First-principles data

DFT-LDA run on (110)-oriented B2 SbU surface, 10.4 Å film (remark: doubtful: it includes the strain energy of another functional's geometry) finished: surface energy = 1.03 J/m2
r2SCAN meta-GGA run on AuSn2Bi (R3m), (11-20) surface, 8.5 Å film finished: surface energy = 0.40 J/m2